DFT (r2SCAN) predicts that BFMg₂O₃ (Pnma) has a maximum polar LO phonon wavenumber of 1466 1/cm. DFT (r2SCAN) gives Ag3P11 (Cm) (remark: signs depend on the cell's orientation) a d31 coefficient of -1.2 pC/N, a d32 coefficient of 1.0 pC/N, a d33 coefficient of -0.7 pC/N and a d35 coefficient of 1.5 pC/N.